According to r²SCAN-D4//ωB97X-D3(BJ), the gas-phase proton-transfer reaction Si(OCH3)4 + HCl → SiCl(OCH3)3 + CH3OH has a molar reaction enthalpy ΔrH at T = 298 K of 10.0 kJ/mol.
At the PW6B95-D3(BJ)//ωB97X-D3(BJ) level, the gas-phase abstraction Rh(EtCp)(chd) + H → Rh(cyclo[CH2CHCHCHCHCH])(EtCp) + H2 (chd: 1,3-cyclohexadiene) (remark: the same calculation in ωB97M-V missed its lab check on transition metals' reaction enthalpies) shows a molar reaction enthalpy ΔrH at T = 298 K of -99.2 kJ/mol.
At the PBE0-D3(BJ)//ωB97X-D3(BJ) level, Br + Al(CH3)3 → HBr + Al(CH2)(CH3)2 (abstraction, gas phase) shows a molar reaction enthalpy ΔrH at T = 298 K of 41.6 kJ/mol.
According to CCSD(T)//ωB97X-D3(BJ), SiH2(CH3)(N(CH3)2)(g) + AlH3(g) → SiH3N(CH3)2(g) + AlH2(CH3)(g) (remark: not checked against measurements) has a molar reaction enthalpy ΔrH at T = 298 K of 2.6 kJ/mol.